DFT results

zb-ZnS(110) with 1 ML H₂S (one per top Zn), a third of the H₂S dissociated to SH + H, etch step *Zn + *SH + HF(g) + HF(g) → *Zn-F + HF(g) + H2S(g) (HF turning SH into H2S, with a second HF as the proton's relay), 1.22 nm² surface cell; HSE06-D3(BJ)//r2SCAN+rVV10 (remark: not checked against measurements; a better way to the gas may need less; a lower path may exist; other bonds change too; the products lie above the transition state; the reference surface relaxed to a lower form; the saddle covers only part of the step); overall energy barrier, desorption included (largest energy rise from any state to any later state) 2.12 eV
hydroxylated wurtzite ZnO(0001) with 5.6 bridging OH/nm², reaction O-Ga(NMe2)2* + H2O → O-Ga(NMe2)(OH)* + HNMe2 (co-reactant's ligand exchange; following O-H* + Ga(NMe2)3 → O-Ga(NMe2)2* + HNMe2; the grafted Ga is bonded to one O and one OH of the surface), 1.08 nm² surface cell; RPBE//r2SCAN+rVV10 (remark: r2SCAN+rVV10 missed its lab check on barriers; a higher saddle may lie on the way; a lower path may exist; the barrier may be largely the molecule's release from another site; the polar slab has an unscreened field); activation barrier from the adsorbed state 1.09 eV; transition-state energy relative to the separated reactants 0.42 eV; activation energy of the reverse reaction starting from the adsorbed products 0.33 eV
HfO₂ (Pca2₁), Ti–O defect pair (Ti_Hf–Oᵢ), charge -1, spin 1/2, about C1 symmetry, nucleus: Hf with 7 O at 2.06 to 2.23 Å, 2.06 Å from the atom with the most spin; r2SCAN on HSE06 geometries (remark: this charge is never the stable one; the electron may be partly the host's own; the isotropic part lacks core polarization); isotropic component of the ¹⁷⁷Hf hyperfine tensor -9.40 MHz; ¹⁷⁷Hf anisotropic hyperfine parameter b (A∥ = a + 2b) -0.40 MHz
short-circuited capacitor of tetragonal P4mm PbTiO₃ (001) between a SrO-terminated SrRuO₃(001) bottom electrode and an Ir(001) top electrode, 17-cation-plane film with TiO₂ terminations, cubic-perovskite SrRuO₃ and fcc Ir matched to the film in-plane lattice, sharp interfaces, single domain, P pointing toward the bottom interface after spontaneously switching from the opposite state; TASK on r2SCAN+rVV10 geometries (remark: the same calculation in HSE06 missed its lab check; carriers spilled into the film in r2SCAN+rVV10, so barriers and fields reflect a pinned band edge, not the interface); φ_Bn at the interface where P points from the electrode into the film 0.68 eV; electron SBH at the interface on the head side of the polarization vector -0.32 eV; Schottky barrier for holes Φ_Bp (P away from the contact) 1.82 eV; φ_Bp at the interface where P points from the film into the electrode 2.83 eV
OH⁻-mediated Ge–O cleavage of Ge(OH)₃-OSiH₃, a cluster model of oxidized SiGe, in aqueous solution, 4 additional explicit water molecules, 1 M etchant, associative mechanism; ωB97M-V/SMD//B3LYP-D4 (remark: this method missed its lab check; in ωB97M-V/SMD it lies below a neighboring minimum, so is no barrier from that side); ΔG‡(TS2, H transfer) measured from the separated reactants at 25 °C 6.2 kJ mol⁻¹
amorphous SiO2 with 4.1 Si-CH3 per nm², C atom (in a molecule with no bond to the surface; bonded to 3 H and N; one of 4 alike) of intact adsorbed Hf(NEtMe)4, coverage 0.69 per nm²; HSE06 ΔSCF on r2SCAN+rVV10 geometries (remark: not checked against measurements; one small patch, and a learned potential made the glass); C 1s core-level shift (CLS) vs. C bonded to 3 H and N in gas-phase TEMAH, averaged over 4 such atoms -0.70 eV
[Mg(C₁₀H₁₂N₂O₈)(H₂O)]²⁻ dianion in the aqueous phase, pentagonal bipyramidal, singlet, ligand bound by 2 amine N and 4 carboxyl O; ligand, in any protonation state: ethylenediaminetetraacetate; B3LYP-D4/C-PCM with 12 explicit outer waters; average Mg–O(carboxyl) bond length 2.087 Å; average Mg–N(amine) bond length 2.503 Å; average Mg–OH₂ bond length 2.158 Å; hydrogen-bond number N_HB (donor: solute, acceptor: outer waters) 2; number of hydrogen bonds accepted from outer-sphere water molecules 10
B1 MgO, substitutional Re impurity at the Mg site (Re_Mg), charge -1, atom: O with 5 Mg at 1.98 to 2.08 Å and 1 Re at 2.26 Å, 2.3 Å from the defect; DFT-r2SCAN; O Bader charge q (ground state) -1.60 e; shift in the QTAIM atomic charge of O from its value in the defect-free crystal 0.07 e
clean InP(111)A-(2×2) surface, reaction H2S(g) → SH* + H* (dissociative adsorption; SH goes to the In atom and H to the P atom) at two bonded surface atoms (bare In and bare P), 1.80 nm² surface cell; transition-state theory on r2SCAN+rVV10 (remark: this method missed its lab check on barriers); log10 of the reaction rate per free site in s⁻¹ from the gas at 1 Torr and 400 °C 2.7; log10 of the reaction rate per free site in s⁻¹ from the gas at 1 Torr and 550 °C 2.7; log10 of the reaction rate per free site in s⁻¹ from the gas at 1 Torr and 700 °C 2.8; log10 of the rate constant in s⁻¹ from the adsorbed state at 400 °C 9.2; log10 of the rate constant in s⁻¹ from the adsorbed state at 550 °C 9.7; log10 of the rate constant in s⁻¹ from the adsorbed state at 700 °C 10.0
theta-Al₂O₃, Ga–H defect pair (Ga_Al–Hᵢ), charge +1, C1 symmetry, atom: the defect's H, with 2 O as neighbours; DFT-r2SCAN; on-site force constant along the stiffest axis (all other atoms fixed) 10.4 eV/Å²; middle eigenvalue of the on-site force-constant matrix with all other atoms held fixed 7.34 eV/Å²; lowest eigenvalue of the single-atom Hessian (all other atoms frozen) 7.23 eV/Å²; decrease in harmonic zero-point energy on replacing hydrogen with deuterium 79 meV
Ni(CH₃)Cl + Al(CH₃)₃ → Ni(CH₃)₂ + Al(CH₃)₂Cl (gas-phase ligand exchange); transition-state theory with Eckart tunneling on ωB97M-V//ωB97X-D3(BJ) (remark: not checked against measurements; overstated, as the saddle lies below the reactants); base-10 logarithm of the limiting high-pressure rate constant k_∞ in cm³ molecule⁻¹ s⁻¹ at 100 °C -10.5; base-10 logarithm of the limiting high-pressure rate constant k_∞ in cm³ molecule⁻¹ s⁻¹ at 200 °C -11.3; base-10 logarithm of the limiting high-pressure rate constant k_∞ in cm³ molecule⁻¹ s⁻¹ at 300 °C -11.8; base-10 logarithm of the limiting high-pressure rate constant k_∞ in cm³ molecule⁻¹ s⁻¹ at 400 °C -12.1
the reaction Si2Cl6* → 2 SiCl3* on Si-terminated NbSi2(10-12) precovered with 7.8 Cl per nm², 1.53 nm² cell; harmonic transition-state theory on r2SCAN+rVV10//rev-vdW-DF2 (remark: the same calculation in rev-vdW-DF2 missed its lab check on clean surfaces' barriers; the surface itself rearranges; the layer rearranges into a lower form than its reference; counts from the reactant's rearranged layer; the top may be too high, as its layer is in a higher form than the reactant's; only an estimate, as no saddle converged; may be too fast, as any rise to the separated fragments isn't counted); log10(k_f/s⁻¹) at 200 °C -39.4; log10(k_f/s⁻¹) at 300 °C -30.0; log10(k_f/s⁻¹) at 400 °C -23.4
GeO₂/Ge(001) interface, O atom (bonded to 2 Ge at 1.74 to 1.75 Å with an angle of 135°; 2.6 Å from the defect's centre; 2.8 Å into the amorphous GeO2 from the interface) at an O vacancy (charge 0; 2.6 Å into the amorphous GeO2 from the interface) in a stack; HSE06 ΔSCF (remark: atoms' shifts narrowly missed their lab check; one small model of the interface); O 1s CLS vs. mean BE inside defect-free a-GeO₂ -0.20 eV
clean (001)-oriented C54 TiSi₂ surface, surface Ti atom (bonded to 6 Si, and to C of the adsorbate; 0.1 Å below the adsorbate-free surface's top heavy atom; one of 2 alike) beside reacted CF (split into C (on Si and Ti) and F (on Ti)), adsorbed at a surface density of 0.64 × 10¹⁴ per cm²; PBEsol ΔSCF on r2SCAN+rVV10 geometries (remark: its lab check passed, but had no case like this; the thin slab distorts; the surface is metastable, as it has a lower form; its calibration, in a metal, may not carry over; other products may be lower); Ti 2p3/2 BE (vs. E_F, one-point calibration to experiment) 453.81 eV
ZnInGaO₄ (R3m), substitutional Zr impurity at the In site (Zr_In), modeled as ordered, charge state q = +1; HSE06 (partly with r2SCAN force constants) + T-matrix (remark: not checked against measurements; the defect's scattering is probably a little low; a charged defect's resonance can depend on the cell's size; the change in the bonds probably reaches beyond the atoms calculated; the real, disordered material conducts heat much less well); minimum resonant phonon-scattering frequency, sharp or broad, from the phase shifts δ(ω) 1.7 THz
gas-phase adduct of GeCl₃OH with H₂O preceding protonolysis to GeCl₂(OH)₂ and HCl, S = 0; ωB97M-V//ωB97X-D3(BJ) (remark: not checked against measurements); ΔH_298 with respect to the isolated reactants -29.4 kJ mol⁻¹
non-defective Si-O bond near the SiO₂-on-Si₀.₇₅Ge₀.₂₅(001) interface (Si₀.₇₅Ge₀.₂₅ strained to Si), 0.8 Å into the amorphous SiO2 from interface 1, total charge 0, reaction: among the atoms of Si-O + HCl, a step that breaks Cl-H and forms Si-Cl and O-H; HISS (remark: one path at one site in one model; a more direct path may be much lower; not checked against measurements); energy of the transition state with respect to the neutral site plus free HCl 2.14 eV
a single Al adatom on Si(100)-(2×1), with one OH and one H on each dimer, and every OH on the same side of the row; r2SCAN+rVV10 (remark: this method missed its lab check on metal adatoms); adsorption energy from the free atom, in one structure with a surface group's bond to H opened -3.409 eV
gas-phase protolysis TiCpCl3 + CH3OH → Ti(CH3O)Cl3 + CpH; ωB97X-D3(BJ); S(TS) − S(separated reactants) at 298 K and 1 bar on the singlet spin surface -176.9 J/(mol K); ΔE_ZPE (singlet TS minus separated reactants) -11.6 kJ mol⁻¹
a-Ga-Zn-O (cation ratio Ga:Zn = 1:5), Zn atom (bonded to 4 O; 3.53 Å from the defect) at an O vacancy (charge 0; the missing O was bonded to 1 Ga and 3 Zn; nearest metals Ga at 1.5 Å, Zn at 1.6 Å, Zn at 2.7 Å, Zn at 2.8 Å and Zn at 3.1 Å); HSE06 on r2SCAN geometries (remark: such values missed their lab check; a learned potential made the glass); ⁶⁷Zn C_Q 21.4 MHz
bare GaAs(110), O atom (bonded to 2 O) of intact adsorbed O3, coverage 0.74 per nm²; r2SCAN ΔSCF on r2SCAN+rVV10 geometries (remark: not checked against measurements; at best metastable, as a reacted form is lower; a bond of the surface opens; less sure, as electrons probably drifted into a level that the hole pulls down); ΔE_B(O 1s) vs. gaseous O₃ (O bonded to 2 O) -8.99 eV; O 1s final-state (relaxation) shift relative to O bonded to 2 O in gas-phase O₃ -4.51 eV
interstitially incorporated Ag in amorphous HfO₂, average of the lowest-energy sites of the cells; HSE06 on r2SCAN geometries (remark: not checked against measurements; a learned potential made the glass; an electronic state is unsure); ε(1+/1-) − E_v 4.00 eV
reaction Zn(C2H5)2* → Zn(C2H5)* + C2H5* on Ir(111) precovered with 2.5 Me-amd per nm², 1.61 nm² cell, Me-amd: N,N'-dimethylacetamidinate; harmonic transition-state theory on rev-vdW-DF2 (remark: this method missed its lab check on clean surfaces' barriers; the saddle is mainly another motion than the bond's breaking; may be too fast, as any rise to the separated fragments isn't counted); log10 of the reactive sticking probability at 300 °C, assuming no blocking by the layer 0.0
RuCp2 adsorbed on hydroxylated monoclinic ZrO2(-111), with 2.3 terminal OH, 2.3 bridging OH and 2.3 H2O per nm², coverage 0.75 × 10¹⁴ cm⁻², molecular state; r2SCAN+rVV10; net charge of the adsorbed species by Bader partitioning 0.05 e; adsorption-induced vacuum level shift -0.66 eV